BEEF-vdW on rescaled rev-vdW-DF2 geometries gives the Cl_Si defect 0.6 Å beneath the Co/Si-terminated (100) surface of CoSi (Cl shifts off the site during geometry optimization) (remark: the same calculation in rev-vdW-DF2 missed its lab check on pure metals; reference state: run without spin, though it may be magnetic) a seg. energy (ref. like site at depth 4.4 Å, negative favors this site) of -3.92 eV. PBEsol on r2SCAN geometries predicts that Al-site Ge at an IDB* on the (10-10) plane in hexagonal AlN (P63mc, hexagonal) (charge state +1) (remark: not checked against measurements) has a segregation energy at the site closest to the fault plane (negative = bound) of 0.103 eV and an E_seg at the most stable site near the fault, negative for binding of -0.016 eV. r2SCAN gives Sn substituting for In at the I1 intrinsic stacking fault on (0001) in hexagonal InN (P63mc, hexagonal) (charge state +1) (remark: not checked against measurements) a dopant segregation energy at the site closest to the fault plane, taken from the side of the polar fault with the lower dopant energy, negative values meaning segregation is favored of 0.022 eV and a minimum segregation energy over sites near the planar fault, for the side of the polar fault on which the defect has the lower energy, negative if bound to the fault of -0.001 eV. PBEsol on r2SCAN geometries gives Hf on Si's site at the single Shockley stacking fault (4,2) on (0001) in SiC (P63mc) (6H polytype, Zhdanov numbers counted towards the Si face, charge 0) (remark: not checked against measurements) a segregation energy at the site closest to the fault plane (negative = bound) of 0.143 eV and an E_seg at the most stable site near the fault, negative for binding of -0.010 eV.